Computed values

## ZrSiO4 (space group I41/amd), Er on Si's site
HSE06 hybrid DFT results
remark: this charge state isn't settled
closest erbium–oxygen distance, charge state +3: 1.99 Å
off-center distance of the Er dopant, charge state +3: 1.58 Å
closest erbium–oxygen distance, charge state +2: 2.02 Å
off-center distance of the Er dopant, charge state +2: 1.39 Å
closest erbium–oxygen distance, charge state -1: 1.99 Å
off-center distance of the Er dopant, charge state -1: 0.07 Å